With LAK on r2SCAN geometries, we obtain for an O vacancy (charge +1; the missing O was bonded to 2 Ga and 1 Zn; nearest metals Ga at 1.8 Å, Ga at 1.8 Å, Zn at 2.2 Å, Ga at 3.2 Å and In at 3.4 Å) in amorphous InGaZnO4 of low density (5.24 g/cm³) (remark: not checked against measurements; a learned potential made the glass; this form is never the stable one in HSE06) a second-moment width √M2 of the full In, Ga and H ESR hyperfine envelope of 53.3 mT, a second-moment width √M2 of the full In, Ga and H ESR hyperfine envelope omitting the nucleus with the largest share of M2 of 18.9 mT and a normalized participation ratio of the spin density (~170-atom cell) of 0.052.